{"compound": "CSi3", "space_group": "P3m1", "system": "+0.5% biaxial strain in the (0001) plane", "method": "DFT-PBEsol", "volume [Å³ per atom]": 14.7}
{"compound": "HfMoN2", "space_group": "P4/mmm", "method": "DFT-PBEsol", "volume [Å³ per atom]": 10.6}
{"compound": "Si6TaWZr", "space_group": "P2", "method": "DFT-PBEsol", "volume [Å³ per atom]": 14.5}
{"compound": "ordered Ta0.5Nb0.5As", "space_group": "Imm2", "system": "-0.5% biaxial strain in the (001) plane", "method": "DFT-r2SCAN", "volume [Å³ per atom]": 17.4}